Simulation summary

Compound & Space group & Theory & Result \\
\hline
ScRhSi & Pnma & r2SCAN & shear modulus 82 GPa; Young's modulus 210 GPa \\
ScCrO3 & R-3 & HSE06 & magnetic moment 0.0 μB/atom \\